{"formula": "substitutional H at a site 2.2 Å below the Ir(111) surface", "case": "H sits at the side of the vacancy, whose formation is included", "xc": "BEEF-vdW on rescaled rev-vdW-DF2 geometries", "remark": "the same calculation in rev-vdW-DF2 missed its lab check on pure metals", "substitution energy (H taken from gaseous ½ H2, Ir returned to solid Ir) [eV]": 1.53, "E_seg (vs. equivalent site 4.4 Å deep, negative when this site is preferred) [eV]": -0.70}
{"formula": "Sb in place of one Al atom 5.8 Å below the Al-terminated RuAl(100) surface", "xc": "r2SCAN+rVV10 on rescaled rev-vdW-DF2 geometries", "remark": "the same calculation in rev-vdW-DF2 missed its lab check on pure metals", "Sb-on-Al defect formation energy E_f (chemical potentials: gas-phase SbH3 − 3/2 H2 for Sb, elemental solid for Al) [eV]": -0.40}
{"formula": "substitutional W at a site 2.3 Å below the Pt(111) surface", "xc": "r2SCAN+rVV10 on rescaled rev-vdW-DF2 geometries", "remark": "the same calculation in rev-vdW-DF2 missed its lab check on pure metals", "substitution energy of W for Pt relative to bulk W and bulk Pt [eV]": -2.13}
{"formula": "one indium atom incorporated in delta-phase Ni2Si at the nickel lattice site 0.7 Å below the (100) surface terminated by nickel", "case": "lattice parameters b < a < c, In moves off the lattice site on relaxation", "xc": "r2SCAN+rVV10 on rescaled rev-vdW-DF2 geometries", "remark": "the same calculation in rev-vdW-DF2 missed its lab check on pure metals; the clean slab may be magnetic", "energy to replace one nickel atom with indium, referred to gaseous InH3 less 3/2 H2 and to ferromagnetic solid nickel [eV]": -2.05}